Y3Fe3Bi (P63/m) was studied in DFT-r2SCAN, where its magnetisation equals 0.44 T and its spin polarisation at Fermi level equals -25 %.